According to r²SCAN, HfTaNbMo3 (Cmm2) has a ρ$_{calc}$ of 11.95 g/cm3, an average nearest-neighbor distance of 2.742 Å, an a-axis length of 3.250 Å, a b lattice parameter of 4.717 Å, a cell parameter along the c axis of 13.42 Å and a Hf-site bond length averaged over the 14 nearest neighbours of 3.038 Å.